{"compound": "alpha-quartz SiO2", "system": "aluminum-lithium pair (Al_{Si}–Li_{i}), charge +1, spin 1/2, about C1 symmetry, nucleus: O with 2 Si at 1.59 to 1.64 Å, 2.58 Å from the atom with the most spin", "method": "hybrid DFT (HSE06)", "remark": "HSE06, which gave the structure, may spread the hole too far", "p-projected spin magnetization within the atom's PAW sphere [electrons]": 0.039}
{"compound": "hexagonal BN", "system": "nitrogen-nitrogen pair (NB–NB), at the measured lattice, charge -1, spin 1/2, about C1 symmetry, nucleus: N with 1 N at 1.40 Å and 1 B at 1.41 Å, 2.21 Å from the atom with the most spin", "method": "hybrid DFT (HSE06)", "remark": "a lower, rearranged state exists", "p-projected spin magnetization within the atom's PAW sphere [electrons]": 0.154}